Calculated properties

Calculations on the reaction Mo(acac)3* + H* → Mo(acac)2* + Hacac* on Mo(110) precovered with 9.1 H per nm² (1.75 nm² cell, Hacac: acetylacetone (enol), acac: acetylacetonate) with RPBE//rev-vdW-DF2 (remark: the barrier may be too low, as DFT didn't follow the whole path; DFT didn't follow the whole path) yield an activation barrier with respect to the separately adsorbed reactants of 2.54 eV.
With PBEsol ΔSCF on r2SCAN+rVV10 geometries, we obtain for a C atom (in C4H10Ga; bonded to 2 H, C and Ga; one of 2 alike) of reacted GaEt3 (split into C4H10Ga (on Ge) and C2H5 (on Ge)) on p(2×2) asymmetric-dimer reconstruction of clean Ge(100) (coverage 0.78 × 10¹⁴ cm⁻²) (remark: not checked against measurements; other products may be lower) a C 1s chemical shift relative to C bonded to 2 H, C and Ga in gas-phase Ga(C2H5)3 of -1.39 eV.
With RPBE on r2SCAN geometries, we obtain for vacancy-mediated migration of Fe in Ru$_{2}$Al$_{3}$ in I4/mmm (at a Ru lattice site with a paired Ru vacancy, rich limits bounded by the pure elements or by spontaneously forming vacancies, no competing compounds included) (remark: the same calculation in r2SCAN missed its lab check; an upper bound; diffusion in real samples may be far faster) an activation energy for diffusion including vacancy formation in the ruthenium-rich limit of 5.10 eV and an activation energy for diffusion including vacancy formation in the aluminum-rich limit of 3.42 eV.
Calculations on an O atom (neighbours Zn at 2.04 Å (which has 4 O), In at 2.06 Å (4 O), In at 2.13 Å (4 O); 1.87 Å from the defect) at an O vacancy (charge +2; the missing O was bonded to 4 In; nearest metals In at 2.1 Å, In at 2.2 Å, In at 2.4 Å, In at 2.8 Å and Zn at 3.0 Å) in non-crystalline In-Zn oxide of metal composition In:Zn = 1:2 with r2SCAN with half a core hole (remark: such values missed their lab check; a learned potential made the glass; includes a lasting rearrangement of the glass) yield an O K-edge absorption onset shift relative to the same atom without the defect of -0.63 eV and an E$_{centroid}$(with defect) − E$_{centroid}$(without defect) for the same atom's O K-edge absorption of -0.09 eV.
Calculations on an adlayer of MeCp on Al-terminated D023-ZrAl3(110) (A = 2.45 nm²) with r2SCAN+rVV10//rev-vdW-DF2 (remark: not checked against measurements) yield a mean energy of formation per adsorbate from CH$_{4}$(g) and H$_{2}$(g) at 0.4 per nm² of 6.09 eV, a mean energy of formation per adsorbate from CH$_{4}$(g) and H$_{2}$(g) at 0.8 per nm² of 6.14 eV, a mean energy of formation per adsorbate from CH$_{4}$(g) and H$_{2}$(g) at 1.2 per nm² of 6.12 eV, a mean energy of formation per adsorbate from CH$_{4}$(g) and H$_{2}$(g) at 1.6 per nm² of 6.13 eV, a mean energy of formation per adsorbate from CH$_{4}$(g) and H$_{2}$(g) at 2.0 per nm² of 6.14 eV and a mean energy of formation per adsorbate from CH$_{4}$(g) and H$_{2}$(g) at 2.4 per nm² of 6.21 eV.
Calculations on an O atom (bonded to 4 In at 2.19 to 2.34 Å) in non-crystalline In-Zn oxide of metal composition In:Zn = 5:1 (quenched structure 4, no defects) with HSE06 on r2SCAN geometries (remark: such values missed their lab check; a learned potential made the glass) yield an electric quadrupole coupling constant C_Q of the O-17 nucleus of 2.17 MHz.
With r2SCAN on HSE06 geometries, we obtain for Zr-site Rh in m-zirconia (charge 0, spin 1/2, about C1 symmetry, nucleus: Zr with 7 O at 2.06 to 2.28 Å, 3.41 Å from the atom with the most spin) (remark: not checked against measurements) a quadrupolar coupling constant of ⁹¹Zr of -22.5 MHz.
With PBEsol on HSE06 geometries, we obtain for an O vacancy (charge +1; spin moment 1 μB; 2.0 Å into the amorphous SiO2 from the interface at the Si face (0001) of 4H-SiC; nearest its centre are O at 1.6 Å, Si at 1.9 Å and C at 2.2 Å) in a stack of SiO$_{2}$ (nitrided) on SiC (4H polytype, polar planes) (remark: atoms' shifts narrowly missed their lab check; one small model of the interface; atoms move off their sites; the carrier is trapped on other atoms nearby) a defect-induced O 1s core-level binding-energy shift without final-state effects, for an individual atom 1.6 Å from the defect centre of 0.30 eV, a defect-induced Si 2p core-level binding-energy shift without final-state effects, for an individual atom 1.9 Å from the defect centre of -0.01 eV, a defect-induced C 1s core-level binding-energy shift without final-state effects, for an individual atom 2.2 Å from the defect centre of 0.23 eV, a defect-induced O 1s core-level binding-energy shift without final-state effects, for an individual atom 2.7 Å from the defect centre of 0.18 eV, a defect-induced Si 2p core-level binding-energy shift without final-state effects, for an individual atom 2.8 Å from the defect centre of 0.51 eV and a defect-induced N 1s core-level binding-energy shift without final-state effects, for an individual atom 2.9 Å from the defect centre of 0.69 eV.
With transition-state theory on PBEsol, we obtain for a single Zr adatom on Hf(0001) (remark: the same calculation in r2SCAN+rVV10 missed its lab check on barriers; only a scale, as the barrier is under 3 kT) a single-path hopping rate in the most favorable direction at 25 °C of 2.8e+11 s⁻¹, a single-path hopping rate in the most favorable direction at 100 °C of 3.9e+11 s⁻¹, a single-path hopping rate in the most favorable direction at 250 °C of 5.6e+11 s⁻¹ and a single-path hopping rate in the most favorable direction at 400 °C of 6.9e+11 s⁻¹.
Calculations on polar orthorhombic (Pca21) Hf$_{0.5}$Zr$_{0.5}$O$_{2}$ with Ca on 3.12% of the cation sites and W on 3.12% of the cation sites (no applied stress, one SQS realization with cell contents Hf$_{15}$Zr$_{15}$CaWO$_{64}$) with r2SCAN (remark: not checked against measurements) yield an a-axis length of 5.274 Å, a cell parameter b of 5.055 Å and a unit-cell edge c of 5.086 Å.
Calculations on the etch step (*O)3SiF + HF(g) + H2O(g) → (*O)2SiF2 + *OH + H2O(g) (HF breaking the Si-O back bond, with H2O as the proton's relay; biaxially strained by +2%) on SiO$_{2}$(101) surface in the α-cristobalite phase with a silanol number of 4.9 OH/nm² (single silanols) (in-plane cell area of 1.70 nm²) with HSE06-D3(BJ)//r2SCAN+rVV10 with a CCSD(T) cluster correction (remark: not checked against measurements) yield a ΔE$_{ads}$ of the co-adsorbed reactant pair (negative if favorable) of -1.18 eV, an energy of the separated products relative to the separated reactants of 0.03 eV and an energy of the adsorbed products relative to the separated reactants of -0.51 eV.
With r2SCAN+rVV10, we obtain for a single Mg adatom on Ag(111) (remark: this method missed its lab check on metal adatoms) an adsorption energy relative to the free atom (negative = bound) of -1.534 eV.
Calculations on a complex of Hf-site Sn and a H interstitial defect in monoclinic hafnium oxide (total magnetic moment 1 μB for q = 0 and 0 μB for q = -1, metastable configuration at q = 0) with HSE06 (remark: one charge is never the lowest (negative U); it has rearranged away from the named sites; such energies were too low in their lab check) yield an E$_{em}$^vert (e⁻ capture, initial q = 0) of 1.19 eV and a vertical electron photoionization energy of the defect in charge state -1 of 4.69 eV.
With a collision-limit estimate on CCSD(T)//PBE0-D3(BJ), we obtain for the gas-phase reaction NbCl5(AsH3) → NbCl5 + AsH3 (remark: not checked against measurements; at the collision or kT/h limit) a log10 of the upper-bound first-order rate constant (s⁻¹) in the high-pressure limit at 300 °C of 13.1.
Calculations on a C atom (bonded to H and 2 C, and to Si of the surface) of intact adsorbed Ru(EtCp)2 on clean β-Si$_{3}$N$_{4}$(0001) slab (coverage 0.67 × 10¹⁴ cm⁻²) with PBEsol ΔSCF on r2SCAN+rVV10 geometries (remark: not checked against measurements; the surface is metastable, as it has a lower form; partly dissociated, with a bond stretched by over 18%) yield a core-level C 1s binding-energy shift (relative to C bonded to H, 2 C and Ru in gaseous Ru(EtCp)2, 1.43, 1.43 and 2.18 Å from its heavy neighbours) of -0.23 eV.
Calculations on a complex of a Ga-on-As antisite defect and As-site N in zincblende gallium arsenide in F$\bar{4}$3m (charge -1, spin 1/2, about C1 symmetry, nucleus: N with 4 Ga at 2.03 to 2.07 Å, part of the defect, 3.96 Å from the atom with the most spin) with PBEsol on HSE06 geometries yield an isotropic hyperfine parameter A$_{iso}$ of ¹⁴N of -0.36 MHz, a nitrogen-14 anisotropic hyperfine parameter (A∥ − a)/2 of -0.12 MHz, a quadrupolar coupling constant C$_{Q}$ for nitrogen-14 of -0.56 MHz and a spin-up minus spin-down electron count in the atom's Voronoi cell of 0.000 electrons.
With r2SCAN+rVV10, we obtain for the Os adatom on single-layer 1T-PtSe$_{2}$ (remark: the adatom is metastable, as it's lower once it enters or rearranges the surface; functionals disagree on its spin) a d$_{min}$(adatom–Se) at the lowest-energy adsorption site of 2.30 Å, a perpendicular height over the clean surface's highest atom, in the most favorable site of 0.98 Å, a q$_{Bader}$ at the most stable adsorption site of 0.26 e and an absolute Hirshfeld spin moment of the adatom at its most stable site of 1.22 μB.
Calculations on a complex of Ga-site Li and N-site P in wurtzite gallium nitride in P6$_{3}$mc (charge -2, C3v symmetry, local vibrational mode: the 3rd highest of 7, mostly of atoms other than the defect's Li, 2-fold degenerate) with r2SCAN (remark: may lie within the host's longitudinal optical band) yield a proportion of the vibrational mode's kinetic energy carried by an N neighbour 1.99 Å away from the Li of the defect (greatest share of 3 such neighbours) of 0.28, a fraction of the mode's kinetic energy on an N atom 1.99 Å from the defect's Li (2nd largest fraction among 3 such atoms) of 0.24 and a fractional contribution to the mode's kinetic energy from the 3rd largest contributor of 3 nitrogen atoms 1.99 Å from the defect's lithium of 0.23.
Calculations on thermal ALD of Ni on an Ni(111) substrate with sequential Ni(EtCp)2 and HCOOH exposures, Ni(EtCp)2 first (doses: 10 Pa for 2 s then 100 Pa for 10 s, with 5 s purges) with a mean-field microkinetic model on optB88-vdW//rev-vdW-DF2 (worse than guessing on published processes) (remark: this model missed its lab check; the model has no sink for the precursor's carbon, so any that stays limits growth; self-limited growth, with solid C favoured) yield a net growth per cycle (GPC) of Ni at 400 °C of 0.46 atoms/nm².
With HSE06, we obtain for interstitial B near the interface of amorphous Al2O3 on amorphous InGaZn4O7 (1.2 Å into the amorphous InGaZn4O7 from interface 1, bonded to 3 O at charge +3, bonded to 3 O at charge +1) (remark: one site in one model; shallow levels aren't counted; its depth differs with its charge) a stable charge state across the a-InGaZn$_{4}$O$_{7}$ band gap of 3 e.
Calculations on an Mg atom dissolved interstitially in amorphous Y$_{2}$O$_{3}$ (midgap Fermi level) with r2SCAN+rVV10 on r2SCAN geometries (remark: not checked against measurements; a learned potential made the glass) yield a q of the most stable charge state of 2 e.
With r2SCAN molecular dynamics, we obtain for one impact of a neutral 25 eV H atom on monolayer WS$_{2}$ (incident along the normal, aimed at a point 0.1 Å from the highest W atom, on a line that passes 1.77 Å from S at the top and 1.80 Å from S at the top, slab at 0 K) (remark: not checked against measurements; one trajectory, not a mean) a number of broken bonds remaining in the slab of 0.00.
Calculations on Sn-O bond breaking by acid hydrolysis (H$_{3}$O⁺, aqueous) in the SnF$_{3}$-OSn(OH)$_{3}$ cluster model of SnO$_{2}$ (with 3 extra water molecules treated explicitly, 1 mol L⁻¹ etchant, via hydrolysis) with PBE0-D3(BJ)/SMD//B3LYP-D4 (remark: this method missed its lab check; the metal has fewer neighbors than in many solids, so may react far more easily than its film; the metal may hold too few waters; ωB97M-V's barriers on metals are below measured ones; forms with a further bridge, which can be much lower, were left out) yield a Gibbs free energy barrier at 25 °C (largest rise from the reactants or any preceding minimum) of 59.7 kJ/mol and a common logarithm of the transition-state theory (TST) rate per bond per second in 1 molar etchant at 25 °C of 2.3.
Calculations on adsorbed atomic N on the (111) surface of Al in Fm-3m (unreconstructed, with the B step (close-packed, with a triangular microfacet), on the vicinal (332) surface with terraces 13.1 Å wide, one N per 8.5 Å of step, with N at the step, in an fcc hollow, bonded to 2 Al of the step's edge and 1 Al of the terrace) with PBEsol yield a vertical distance above the unrelaxed step edge of 0.76 Å, a lateral distance from the unrelaxed step edge (positive towards the lower terrace) of -0.79 Å and a d$_{min}$(N-Al) of 1.84 Å.
With transition-state theory on rev-vdW-DF2//r2SCAN+rVV10, we obtain for the reaction C2H5* + H* → C2H6(g) (recombinative desorption) at two top atoms that face each other across a trough (Al-C2H5 and Sb-H) on otherwise clean AlSb(110) surface (surface supercell of 1.61 nm²) (remark: r2SCAN+rVV10 missed its lab check on barriers) a log10 k (k in s⁻¹) at 400 °C of 6.2, a log10 k (k in s⁻¹) at 550 °C of 7.4 and a log10 k (k in s⁻¹) at 700 °C of 8.2.
With harmonic transition-state theory on optB88-vdW//rev-vdW-DF2, we obtain for the reaction Ru(MeCp)2* → Ru(cyclo[C(CH2)CHCHCHCH])(MeCp)* + H* on Ru(0001) precovered with 7.5 NH per nm² (1.59 nm² cell) (remark: the same calculation in rev-vdW-DF2 missed its lab check on clean surfaces' barriers; the layer has a lower arrangement that the search missed; any barrier to entering the layer is left out; may be too fast, as any rise to the separated fragments isn't counted) a log10 of the reactive sticking probability at 300 °C, assuming no blocking by the layer of -4.8.
Calculations on a free-standing (001) film of 6 cation layers cut from antipolar orthorhombic (Pbca) HfO2 (indexed on a 10.0 × 5.2 × 5.0 Å cell, bare, doped with 1 La for Hf and 1 interstitial H per 52 Å² cell, dopants in the outermost cation layer) with one-shot HSE06 on r2SCAN+rVV10 orbitals and geometries (remark: not checked against measurements) yield a dissolution energy of hexagonal La$_{2}$O$_{3}$ together with H$_{2}$O (displaced host cations form monoclinic HfO$_{2}$) of -2.174 eV per La.
With G0W0@ωB97X-D3(BJ)//ωB97X-D3(BJ), we obtain for gaseous Mo(CO)5(SMe2) (name: pentacarbonyl(dimethyl sulfide)molybdenum) (remark: not checked against measurements) a binding energy of occupied level 19, counted from the highest, with levels of like energy grouped of 18.8 eV, a binding energy of occupied level 20, counted from the highest, with levels of like energy grouped of 20.5 eV, a binding energy of occupied level 21, counted from the highest, with levels of like energy grouped of 23.6 eV, a binding energy of occupied level 22, counted from the highest, with levels of like energy grouped of 25.9 eV, a binding energy of occupied level 23, counted from the highest, with levels of like energy grouped of 33.6 eV and a binding energy of occupied level 24, counted from the highest, with levels of like energy grouped of 34.3 eV.
Calculations on SiIN(C(CH$_{3}$)(NCH$_{3}$))(CH$_{3}$)(ads) → SiN(C(CH$_{3}$)(NCH$_{3}$))(CH$_{3}$)(ads) + I(ads) on ScSi(010) with Sc/Si termination (axes c < a < b) with harmonic transition-state theory on rev-vdW-DF2 (remark: this method missed its lab check on barriers) yield a log10(k$_{f}$/s⁻¹) at 200 °C of 12.2, a log10(k$_{f}$/s⁻¹) at 300 °C of 12.3, a log10(k$_{f}$/s⁻¹) at 400 °C of 12.3 and a log10 of the reverse rate constant in s⁻¹ at 300 °C, per site at unit coverages of 0.7.
Calculations on an O atom (neighbours Ga at 1.83 Å (which has 4 O), Ga at 1.85 Å (4 O), Zn at 1.97 Å (4 O); 3.06 Å from the defect) at an O vacancy (charge +2; the missing O was bonded to 3 Ga; nearest metals Ga at 2.7 Å, Ga at 2.7 Å, Ga at 3.3 Å, Zn at 3.3 Å and Ga at 3.3 Å) in non-crystalline Ga-Zn oxide of metal composition Ga:Zn = 2:1 with r2SCAN with half a core hole (remark: such values missed their lab check; a learned potential made the glass) yield an O K-edge absorption onset shift relative to the same atom without the defect of -0.15 eV and an E$_{centroid}$(with defect) − E$_{centroid}$(without defect) for the same atom's O K-edge absorption of -0.01 eV.
Calculations on an Au atom dissolved interstitially in amorphous Si$_{3}$N$_{4}$ (q = +1, cell-to-cell mean) with r2SCAN (remark: a learned potential made the glass; the guest binds to a flaw of the glass in some cells) yield a Q$_{Bader}$(Au) at the initial minimum of the migration path of 0.29 e, a M$_{tot}$ at the migration IS of 0.0 μB, a distance from Au to its nearest atom at the start of migration of 2.04 Å and a host strain energy at the start of the migration path of 0.82 eV.
Calculations on a MoSSe homobilayer stacked AbA AbA, atomic sequence S-Mo-Se-Se-Mo-S from the bottom (4 GPa out-of-plane compression, bottom-to-top site notation, anions capitalized) with LDA (remark: not checked against measurements) yield a ΔH relative to AbA BcB of 205.45 meV per unit cell and an interlayer distance between facing atomic planes of 3.400 Å.